Calculated properties

BaHf3P4 (R-3m, #166) by PBE => net moment 0.00 μB/atom
Ca2PbO4 (Pbam, #55) by r2SCAN, averaged at 300 K => mean hole mass 2.282 mₑ